DFT results

When one Ar atom in amorphous Y2O3 (at one cell's bottleneck, centred 1.69 Å from the nearest atom of the undisturbed glass, closest contact Ar to O 2.68 Å) is calculated with PBE0-D3(BJ) on r2SCAN+rVV10 geometries (remark: not checked against measurements; a learned potential made the glass; bonds of the glass change; what the saddle joins is unconfirmed; a lower path may be missing; the top is approximate, as no saddle converged), the activation energy for permeation, from the gas phase to the top of the easiest path through the glass is 3.80 eV and the diffusion activation energy E_D (maximum along the most favourable pathway through the glass, measured from the most stable site) is 3.02 eV.
We ran r2SCAN+rVV10 on one Ne atom in TiSi2O6 (amorphous) (at one cell's bottleneck, in a ring of 3 Ti, 4 Si and 7 O atoms, centred 2.22 Å from the nearest atom of the undisturbed glass, closest contact Ne to O 2.40 Å) (remark: not checked against measurements; a learned potential made the glass) and found that its activation energy for permeation, from the gas phase to the top of the easiest path through the glass is 0.39 eV and its zero-point vibrational energy correction to the permeation barrier height is 0.03 eV.
We ran r2SCAN on r2SCAN+rVV10 geometries on one Ne atom in HfAl2O5 (amorphous) (at one cell's bottleneck, in a ring of 2 Al, 2 Hf and 4 O atoms, centred 1.65 Å from the nearest atom of the undisturbed glass, closest contact Ne to Al 2.15 Å) (remark: not checked against measurements; a learned potential made the glass) and found that its activation energy for permeation, from the gas phase to the top of the easiest path through the glass is 3.13 eV and its diffusion activation energy E_D (maximum along the most favourable pathway through the glass, measured from the most stable site) is 2.47 eV.
When one He atom in SnO2 (amorphous) (at one cell's bottleneck, in a ring of 5 Sn and 5 O atoms, centred 1.83 Å from the nearest atom of the undisturbed glass, closest contact He to O 2.13 Å) is calculated with rev-vdW-DF2 on r2SCAN+rVV10 geometries (remark: not checked against measurements; a learned potential made the glass), the activation energy for permeation, from the gas phase to the top of the easiest path through the glass is 1.13 eV and the diffusion activation energy E_D (maximum along the most favourable pathway through the glass, measured from the most stable site) is 0.98 eV.
We ran r2SCAN+rVV10 on one Kr atom in Y2Si2O7 (amorphous) (at one cell's bottleneck, in a ring of 4 Y, 1 Si and 5 O atoms, centred 1.51 Å from the nearest atom of the undisturbed glass, closest contact Kr to O 2.53 Å) (remark: not checked against measurements; a learned potential made the glass; bonds of the glass change; counted from a lower form of the glass; a lower path may be missing) and found that its activation energy for permeation, from the gas phase to the top of the easiest path through the glass is 4.64 eV, its diffusion activation energy E_D (maximum along the most favourable pathway through the glass, measured from the most stable site) is 3.58 eV and its zero-point vibrational energy correction to the permeation barrier height is 0.02 eV.
We ran r2SCAN+rVV10 on one CH4 molecule in hydrogenated amorphous silicon, with 10% H (modelled as H12Si108) (at one cell's bottleneck, in a ring of 10 Si atoms, centred 2.05 Å from the nearest atom of the undisturbed glass, closest contact H to Si 1.78 Å) (remark: not checked against measurements; a learned potential made the glass; bonds of the glass change; a lower path may be missing) and found that its activation energy for permeation, from the gas phase to the top of the easiest path through the glass is 5.01 eV, its diffusion activation energy E_D (maximum along the most favourable pathway through the glass, measured from the most stable site) is 5.17 eV and its zero-point vibrational energy correction to the permeation barrier height is 0.08 eV.
When one He atom in Si30B8O72 glass (a borosilicate with cation ratio B:Si = 4:15) (at one cell's bottleneck, in a ring of 8 Si, 3 B and 11 O atoms, centred 1.99 Å from the nearest atom of the undisturbed glass, closest contact He to O 2.34 Å) is calculated with rev-vdW-DF2 on r2SCAN+rVV10 geometries (remark: not checked against measurements; the glass is a bond-switching model), the activation energy for permeation, from the gas phase to the top of the easiest path through the glass is 0.24 eV and the diffusion activation energy E_D (maximum along the most favourable pathway through the glass, measured from the most stable site) is 0.30 eV.
When one H2O molecule in amorphous GeS2 (at one cell's bottleneck, centred 2.45 Å from the nearest atom of the undisturbed glass, closest contact H to S 2.22 Å) is calculated with rev-vdW-DF2 on r2SCAN+rVV10 geometries (remark: not checked against measurements; a learned potential made the glass), the activation energy for permeation, from the gas phase to the top of the easiest path through the glass is -0.01 eV and the diffusion activation energy E_D (maximum along the most favourable pathway through the glass, measured from the most stable site) is 0.50 eV.
We ran PBE0-D3(BJ) on r2SCAN+rVV10 geometries on one triplet O2 molecule in HfO2 (amorphous) (remark: not checked against measurements; a learned potential made the glass; the search can miss sites where the gas takes an electron or reacts; for the intact gas, which may also react with the glass; may be too low, as a cell with no path isn't counted; in some cells the gas only turns or shifts at the saddle, or the gas is partly an ion, which semilocal DFT favours, or some of the gas's spin passes to the glass, or a lower path may be missing, or the top is approximate, as no saddle converged) and found that its median permeation activation energy E_P (4 cells, maximum along the most favorable pathway through the glass, measured from the free gas) is 4.17 eV and its 4-cell median of the bottleneck energy on the easiest diffusion path through the glass, relative to the most stable site is 2.86 eV.
When one CH4 molecule in GeSe2 (amorphous) (in the limiting constriction of one cell, whose centre lies 2.13 Å from the nearest atom of the undistorted network, shortest contact 2.56 Å for H···Se) is calculated with PBE0-D3(BJ) on r2SCAN+rVV10 geometries (remark: not checked against measurements; a learned potential made the glass), the activation energy for permeation, from the gas phase to the top of the easiest path through the glass is 0.74 eV and the diffusion activation energy E_D (maximum along the most favourable pathway through the glass, measured from the most stable site) is 1.04 eV.
We ran rev-vdW-DF2 on r2SCAN+rVV10 geometries on one NH3 molecule in silicon-rich hydrogenated amorphous silicon nitride (SiN:H) with 13% H (modelled as Si52N56H16) (at one cell's bottleneck, centred 1.72 Å from the nearest atom of the undisturbed glass, closest contact N to Si 1.77 Å) (remark: not checked against measurements; the glass is a bond-switching model; bonds of the glass change; for the intact gas, which may also react with the glass; the gas reacts beyond the saddle; a lower path may be missing) and found that its activation energy for permeation, from the gas phase to the top of the easiest path through the glass is 3.45 eV and its diffusion activation energy E_D (maximum along the most favourable pathway through the glass, measured from the most stable site) is 1.58 eV.
We ran PBE0-D3(BJ) on r2SCAN+rVV10 geometries on one H2O molecule in As2Se3 (amorphous) (in the limiting constriction of one cell, whose centre lies 2.43 Å from the nearest atom of the undistorted network, shortest contact 2.66 Å for H···Se) (remark: not checked against measurements; a learned potential made the glass; a lower path may be missing) and found that its activation energy for permeation, from the gas phase to the top of the easiest path through the glass is 0.09 eV and its diffusion activation energy E_D (maximum along the most favourable pathway through the glass, measured from the most stable site) is 0.70 eV.
When one Ar atom in amorphous LaAlO3 (at one cell's bottleneck, in a ring of 3 Al, 2 La and 5 O atoms, centred 1.95 Å from the nearest atom of the undisturbed glass, closest contact Ar to O 2.56 Å) is calculated with r2SCAN on r2SCAN+rVV10 geometries (remark: not checked against measurements; a learned potential made the glass; bonds of the glass change), the activation energy for permeation, from the gas phase to the top of the easiest path through the glass is 3.17 eV and the diffusion activation energy E_D (maximum along the most favourable pathway through the glass, measured from the most stable site) is 2.05 eV.
We ran r2SCAN on r2SCAN+rVV10 geometries on one H2O molecule in CaMgSi2O6 (amorphous) (in the limiting constriction of one cell, whose centre lies 1.51 Å from the nearest atom of the undistorted network, shortest contact 1.24 Å for H···O) (remark: not checked against measurements; a learned potential made the glass; bonds of the glass change; for the intact gas, which may also react with the glass; the gas reacts beyond the saddle; a lower path may be missing) and found that its activation energy for permeation, from the gas phase to the top of the easiest path through the glass is 0.90 eV and its diffusion activation energy E_D (maximum along the most favourable pathway through the glass, measured from the most stable site) is 1.93 eV.
When one Ar atom in Zr2Al2O7 (amorphous) (at one cell's bottleneck, in a ring of 4 Al, 1 Zr and 5 O atoms, centred 2.17 Å from the nearest atom of the undisturbed glass, closest contact Ar to O 2.39 Å) is calculated with r2SCAN on r2SCAN+rVV10 geometries (remark: not checked against measurements; a learned potential made the glass; bonds of the glass change; a lower path may be missing), the activation energy for permeation, from the gas phase to the top of the easiest path through the glass is 5.56 eV and the diffusion activation energy E_D (maximum along the most favourable pathway through the glass, measured from the most stable site) is 4.16 eV.
We ran r2SCAN+rVV10 on one He atom in Sc2O3 (amorphous) (at one cell's bottleneck, in a ring of 5 Sc and 5 O atoms, centred 1.62 Å from the nearest atom of the undisturbed glass, closest contact He to O 2.03 Å) (remark: not checked against measurements; a learned potential made the glass; bonds of the glass change) and found that its activation energy for permeation, from the gas phase to the top of the easiest path through the glass is 1.71 eV, its diffusion activation energy E_D (maximum along the most favourable pathway through the glass, measured from the most stable site) is 1.18 eV and its zero-point vibrational energy correction to the permeation barrier height is 0.08 eV.